Calculations on V_Ga near the interface of SiO2 on polar GaN surfaces (depth 6.0 Å in GaN, interface 1 = Ga-polar (0001) GaN meeting SiO2, 4 N nearest neighbours) with HSE (remark: one site in one model; not converged with the cell's size; an unsure charge correction; this method missed its lab check; includes rebonding) yield a vertical level above valence band of GaN (charge -1 to -2) of 2.49 eV, a relaxation energy after the vertical transition (charge -1 to -2) of 0.70 eV, a vertical level above valence band of GaN (charge -2 to -1) of 1.22 eV, a relaxation energy after the vertical transition (charge -2 to -1) of 0.56 eV and a mass-weighted displacement ΔQ between the charge states (-1/-2) of 9.1 amu^½ Å.
Calculations on interstitial H near the interface of Si3N4 on the polar faces of GaN (5.0 Å into the amorphous Si3N4 from interface 1, the Ga face, (0001), of GaN against Si3N4, bonded to 1 N at charge +1, bonded to 1 Si at charge -1) with HSE (remark: one site in one model; a metastable level; this method missed its lab check; includes rebonding) yield a vertical level above valence band of GaN (charge 0 to -1) of 2.75 eV, a relaxation energy after the vertical transition (charge 0 to -1) of 1.33 eV, a vertical level above valence band of GaN (charge -1 to 0) of 0.48 eV, a relaxation energy after the vertical transition (charge -1 to 0) of 0.94 eV and a mass-weighted displacement ΔQ between the charge states (0/-1) of 2.9 amu^½ Å.
With HSE, we obtain for nitrogen on the oxygen site near the Al2O3/GaN(0001) interface (1.8 Å inside the a-Al2O3 layer, measured from interface 2 with the N-face (000-1) of GaN, site bonded to 3 Al atoms) (remark: one site in one model; a metastable level; includes a wider rearrangement of the stack; this method missed its lab check) a vertical level above valence band of GaN (charge +2 to +1) of 2.12 eV, a relaxation energy after the vertical transition (charge +2 to +1) of 1.54 eV and a mass-weighted displacement ΔQ between the charge states (+2/+1) of 2.4 amu^½ Å.
With HSE, we obtain for oxygen vacancy near the Al2SiO5/GaN(0001) interface (interface 2: N-polar GaN (000-1) vs. amorphous Al2SiO5, site 2.5 Å inside the Al2SiO5, bonded to 1 Al + 1 Si) (remark: one site in one model; a metastable level; a nearby site is lower; a lower state of another sort isn't counted; not converged with the cell's size; a lower structure may be missing; this method missed its lab check; includes rebonding) a vertical level above valence band of GaN (charge +1 to +2) of 0.24 eV, a relaxation energy after the vertical transition (charge +1 to +2) of 2.16 eV and a mass-weighted displacement ΔQ between the charge states (+2/+1) of 4.1 amu^½ Å.
With HSE, we obtain for a Ga vacancy near the interface of pseudomorphic Al0.5Ga0.5N on GaN(0001) (4.2 Å into the GaN from interface 2, the N face, (000-1), of GaN against Al0.5Ga0.5N, at a site bonded to 4 N) (remark: one site in one model; a metastable level; the defect moves or rebonds away from this site; a broken-symmetry spin state; this method missed its lab check; includes rebonding) a vertical level above valence band of GaN (charge +2 to +1) of 1.98 eV, a relaxation energy after the vertical transition (charge +2 to +1) of 1.05 eV and a mass-weighted displacement ΔQ between the charge states (+2/+1) of 12.0 amu^½ Å.
Calculations on an N vacancy near the interface of HfO2 on GaN(0001) (1.5 Å into the GaN from interface 1, the Ga face, (0001), of GaN against HfO2, at a site bonded to 4 Ga) with HSE (remark: one site in one model; a metastable level; the defect moves or rebonds away from this site; includes a wider rearrangement of the stack; not converged with the cell's size; this method missed its lab check; includes rebonding) yield a vertical level above valence band of GaN (charge +2 to +3) of 0.04 eV, a relaxation energy after the vertical transition (charge +2 to +3) of 1.86 eV and a mass-weighted displacement ΔQ between the charge states (+3/+2) of 18.0 amu^½ Å.